| formula | space group | system | method | result |
|---|---|---|---|---|
| tetragonal Sr3Ru2O7 | - | applied [110]–[001] shear of +1.8% | r2SCAN | average DOS within approximately ±0.4 eV of the Fermi level 0.258 states/eV per atom; near-E_F spin polarization -82.54 %; maximum spin magnetic moment on a single atom 1.252 Bohr magnetons; E_strained − E_unstrained 0.890 meV per atom; shear stress σ_s 1.206 GPa |
| Fe2ZnSi | P4/mmm | - | PBEsol+DMFT | max. long-lived d moment (PM state) 0.529 Bohr magnetons; largest instantaneous d-electron local moment 1.708 Bohr magnetons; quasi-particle mass in units of the bare band mass 1.671 |